First-principles data

With r2SCAN, we obtain for Pb2CdS2Se (Cm) ((001)-plane biaxial strain: +1%) a cell volume per atom of 27 A^3/atom.